| Formula | Symmetry | Functional | Formation energy [eV per atom] |
|---|---|---|---|
| LiY2O2N | No. 164 | r²SCAN | -2.69 |